DFT results

According to LAK, Nb3In (space group P4/mmm) (remark: doubtful: it includes the strain energy of another functional's geometry) has an E_form of -0.06 eV atom⁻¹. At the r²SCAN level, In4Al2PAs5 (space group P3m1) (remark: without LO-TO splitting) shows a highest optical phonon frequency at Γ of 425 cm⁻¹. According to r²SCAN, Ti3InN (space group Pmmm) has an e-ph coupling constant of 0.422 and an electron mean free path at 300 K of 3.337 nm. According to PBEsol+D3, NaLiTe (space group P-62m) (remark: doubtful: it includes the strain energy of another functional's geometry) has an E_form of -0.99 eV atom⁻¹. At the r²SCAN level, TiCo4Ga (space group F-43m) (on the lattice of LuCo4Ga) (remark: doubtful) shows a net magnetic moment μ of 1.12 Bohr magnetons per atom. According to r²SCAN+SOC, BaSrMo2O8 (space group Pm) (-0.8% biaxial strain in the (100) plane) has an energy relative to the unstrained structure of 0.312 meV atom⁻¹ and an average in-plane stress (tensile positive) of -0.384 GPa. According to r²SCAN, CdHgZnTe3 (space group Imm2) (remark: without LO-TO splitting) has a highest optical phonon frequency at Γ of 171 cm⁻¹. According to PBEsol+DMFT, Sr2RhAuN (space group P4/mmm) has a largest persistent d-electron local moment in the paramagnet of 0.091 μ_B, a largest instantaneous d-shell magnetic moment of 1.158 μ_B and a quasi-particle mass in units of the bare band mass of 1.052. At the LDA level, Ag2CdGeSe3Te (space group Cm) (+1.6% biaxial strain in the (010) plane) shows an energy relative to the unstrained structure of 3.363 meV atom⁻¹ and an average in-plane stress (tensile positive) of 1.319 GPa. According to r²SCAN, NaLiZrF6 (space group P312) has a maximum zone-centre vibrational frequency of the computational cell of 576.3 cm⁻¹ and an energy relative to the composition-weighted average of Na2ZrF6 and Li2ZrF6 in their P-31m forms of 13.60 meV atom⁻¹. At the PET-OMat-S (machine-learned potential) level, Pt2NiCuAl2 (space group R3m) (remark: without LO-TO splitting) shows a highest optical phonon frequency at Γ of 313 cm⁻¹. According to MACE-MPA-0 (machine-learned potential), CaSnSb2O8 (space group Cmmm) has an atomic volume of 12.9 Å3/atom. At the PET-OMAD-S (machine-learned potential) level, TaZrWMo (space group F-43m) shows an atomic volume of 17.1 Å3/atom. According to HSE12s, Ta2C (space group P-31m) has a calculated energy band gap of 0.00 eV. In the lab, Ta2C (hexagonal L'3 type, P63/mmc) shows a band gap of 0 eV (a metal, no gap). At the r²SCAN+rVV10 level, MgAg2SiSe4 (space group I-4) shows an E_form of -0.60 eV atom⁻¹. At the PET-OMat-S (machine-learned potential) level, PbSn2HgTe4 (space group P2/m) shows an E_form of -0.25 eV atom⁻¹.